## Sb2STe2(010) slab in C2/m, thickness t = 6.2 Å
PBE results
ionisation energy: 4.8 eV

## Cd3ZnS2Se2 in P1, neutral zinc vacancy, vs. pure elements, 32 atoms/cell
PET-OMat-S (machine-learned potential) results
E_form: 3.3 eV

## InGaO3 in R32, silicon replacing gallium, 1 out of 8
MACE-MPA-0+D3(BJ) (machine-learned potential) results
ΔE_sub: -1.4 eV

## ordered AgBr0.5I0.5(11-20) slab in R3m, thickness t = 8.9 Å
PBEsol results
average nearest-neighbor distance: 2.664 Å
extent of the slab's atomic coordinates along the surface normal: 7.602 Å
shortest interatomic contact: 2.586 Å

## corundum-type Ga2O3
r2SCAN results
lattice parameter along the a axis: 4.998 Å
c-axis length: 13.47 Å
observed: a = 4.979, c = 13.429 Å (α (corundum type), 297 K, X-ray diffraction)

## HfSSe in C2/m, 2D form, 3-layer slab
PBE+D3(BJ) results
E_vac − E_CBM: 5.2 eV

## 6R-TaS2, 2D form, 1 monolayer
PBE+D3(BJ) results
average nearest-neighbor distance: 2.471 Å
vertical height h between the lowest and highest atoms: 3.086 Å
lattice parameter along the a axis: 3.342 Å

## B2 RuAl in Pm-3m, Cd substituting for Al, 1 in 16
PBEsol results
N(E) within ~0.4 eV of EF: 0.768 states/eV per atom

## WGeSi in I4mm
revTPSS results
remark: doubtful: it includes the strain energy of another functional's geometry
E_f: -0.3 eV atom⁻¹

## GeSSe in P3m1, phosphorus replacing selenium, 1 out of 9
PBE+D3 results
remark: doubtful: it includes the strain energy of another functional's geometry
ΔE_sub: 1.3 eV

## InAs, (110) thin film, thickness t ≈ 9 Å
PBE results
computed minimum direct energy gap: 0.875 eV

## Ge5Si7 in P3m1
PBE results
lattice parameter along the a axis: 3.953 Å
c-axis length: 19.35 Å

## HfTiZr2O8 in Fmm2
PBE results
lattice parameter along the a axis: 7.158 Å
b: 7.160 Å
c-axis length: 10.51 Å

## rock salt ZnO in Fm-3m, neutral oxygen vacancy, zinc-rich, 32 atoms/cell
AM05 results
remark: doubtful: it includes the strain energy of another functional's geometry
E_form: 1.6 eV

## CdCl2 in R-3m, 2D form, 1 monolayer
r2SCAN+D3(BJ) results
E_f: -1.3 eV atom⁻¹

## lautite (CuAsS), (010) slab, thickness t = 5.6 Å
SevenNet-0 (machine-learned potential) results
E_surf: 0.3 J/m^2